Simulation summary

We ran r²SCAN+rVV10 on Fe$_{2}$Co$_{3}$Ni$_{2}$(11-20) surface (space group #160) (thickness t = 4.9 Å) and found that its density of states N(E) averaged over approximately E$_{F}$ ± 0.2 eV is 0.791 states/eV per atom, its spin polarization around the Fermi energy is -61.70 % and its maximum local spin moment is 3.272 Bohr magnetons.

We ran r2SCAN on MnCu$_{3}$Al$_{4}$ (space group #123) and found that its density of states N(E) averaged over approximately E$_{F}$ ± 0.2 eV is 0.246 states/eV per atom, its spin polarization around the Fermi energy is -12.66 % and its maximum local spin moment is 3.039 Bohr magnetons.